DFT results

[the study of a defect (r²SCAN, along one configuration coordinate)] zircon-type ScVO4, iron substitutional on vanadium: full width at half maximum of the defect emission at 300 K = 0.64 eV, defect Huang-Rhys factor S = 13.4
[hybrid DFT (HSE06)] ordered Rb0.75Li0.25O2 [I4/mmm, tetragonal]: theoretical band gap Eg = 0.31 eV
[DFT (r2SCAN)] K3 Na1 Se8 Sn3 [P4/nbm, tetragonal]: E_form = -0.92 eV per atom
[r²SCAN+rVV10, with faces that a learned potential relaxed and DFT didn't] double perovskite Sr2LaBiO6: formation energy of a 5 nm nanoparticle from MLIP-relaxed slabs (no DFT relaxation) = -2.518 eV per atom